amorphous oxide with a metal composition of In:Ga:Zn = 3:2:1, O atom (bonded to 2 In and 1 Ga; to 3 In and 1 Ga without the defect; 3.40 Å from the defect) at an O vacancy with one H 6.8 Å away (charge +1; as H on metal; the missing O was bonded to 2 In, 1 Ga and 1 Zn; the metals nearest to the vacant site are Zn at 1.9 Å, In at 1.9 Å, Ga at 2.3 Å, In at 2.5 Å and In at 3.4 Å) by r2SCAN (remark: not checked against measurements; a learned potential made the glass; includes a lasting rearrangement of the glass; without the cell's charged background, about 0.2 eV higher per unit of positive charge; with the core hole its sign may differ) -> O 1s binding energy shift in the initial-state approximation, relative to the O mean in the pristine film 0.03 eV, O 1s binding energy shift without final-state effects, relative to the same atom in the absence of the defect -0.01 eV